First-principles data

Formula; Symmetry; Theory; Colour CIELAB (L*); Colour CIELAB (a*); Colour CIELAB (b*); Colour CIELAB (C*)
Ni₂Ac₂Br; R3̄m, No. 166; r2SCAN+rVV10; 72; 0.00; 5; 5
Zn₂Au₂Sc₃; Cmmm, No. 65; r2SCAN meta-GGA; 73; 5; 10; 11
Au₄MgCa₃; P4/mmm, No. 123; r2SCAN meta-GGA; 83; -2; 4; 5
Bi₄Rh₆Sr; P6̄m2, No. 187; r2SCAN meta-GGA; 78; -1; 5; 5
AlNi₂Hf₂; Cmmm, No. 65; r2SCAN meta-GGA; 76; 3; 1; 3
Zr2Pt3Au3; R32; r2SCAN meta-GGA; 77; 0.00; 3; 3
GaZn₂RuBa; P4/mmm, No. 123; r2SCAN meta-GGA; 66; -2; 2; 2
BeNb₂Ge; P2₁/m, No. 11; r2SCAN meta-GGA; 76; 0.00; 3; 3
C₂H₁₂FeN₁₀O₆; P1̄, No. 2; r2SCAN+rVV10; 40; 1; -14; 14
Ru₃TaSc₂; P4/mmm, No. 123; r2SCAN meta-GGA; 76; 4; 1; 4
IrVSi; P6̄m2, No. 187; r2SCAN meta-GGA; 76; 2; -5; 5
Pd₃HfSc; C2/m, No. 12; r2SCAN meta-GGA; 70; 5; 1; 5
IrCr₃Nb₂; P6₃/mmc, No. 194; r2SCAN meta-GGA; 81; 1; 1; 1
AuGaSn2; R3m; r2SCAN meta-GGA; 88; 3; 0.00; 3
Cu₃Pt₄Pd₂; P3m1, No. 156; r2SCAN meta-GGA; 85; 1; 4; 4
Sc4Pd7Ge6; Im-3m; r2SCAN meta-GGA; 76; 4; 8; 9
Y2Rh4Ge3; Cmce; r2SCAN meta-GGA; 77; -2; 2; 2
Mg2Ag2Ga; C2/m; r2SCAN meta-GGA; 88; -1; 0.00; 1
Cu₄MgSc₃; R3̄m, No. 166; r2SCAN meta-GGA; 72; 9; 9; 12
CuPtSrGe₂; I4̄m2, No. 119; r2SCAN meta-GGA; 67; 14; -3; 14
CuPt₄Mg₅; P4/mmm, No. 123; r2SCAN meta-GGA; 86; 0.00; 4; 4
NiRh5Zn4; P4/mmm; r2SCAN meta-GGA; 80; -1; 0.00; 1
TiVAg; I4/mmm; r2SCAN meta-GGA; 82; -2; 0.00; 2
Bi₂PmLi₃; P3̄m1, No. 164; r2SCAN meta-GGA; 70; 5; -3; 6
Al₅NiY; P4/mmm, No. 123; r2SCAN meta-GGA; 79; 0.00; 0.00; 0.00
Zr₇PS₁₂; R3̄, No. 148; r2SCAN meta-GGA; 67; -4; -2; 4
HfI₃; P6₃/mcm, No. 193; r2SCAN+rVV10; 46; -2; -8; 8
Nb₂Te₂S; P2₁/m, No. 11; r2SCAN meta-GGA; 70; 0.00; -1; 1
CuTeSe4; P2/c; r2SCAN+rVV10; 73; 0.00; 2; 2
Cu₂MgSr₂; P4/mbm, No. 127; r2SCAN meta-GGA; 86; 0.00; 15; 15
Ta3Se4; P63/m; r2SCAN meta-GGA; 70; 0.00; -1; 1
PbYH; P6̄m2, No. 187; r2SCAN meta-GGA; 76; -2; -5; 5